Simulation summary

Calculations on H interstitial (H_i) near the interface, o-Hf₀.₅Zr₀.₅O₂(100) on a-Al₂O₃ (5.4 Å inside a-Al₂O₃ from interface 2, coordinated by 1 O (q = +1) or 2 Al (q = -1)) with HSE (remark: one site in one model; its depth differs with its charge; this method missed its lab check) yield a CTL (+1/-1) relative to the o-Hf₀.₅Zr₀.₅O₂ VBM of 3.95 eV, a thermodynamic (+1/-1) charge-state transition level below the CB minimum of orthorhombic-phase Hf₀.₅Zr₀.₅O₂ of 1.61 eV, a +1/-1 CTL referenced to the VBM of amorphous Al₂O₃ of 3.67 eV and a (+1/-1) charge transition level below the CBM of amorphous Al₂O₃ of 1.76 eV.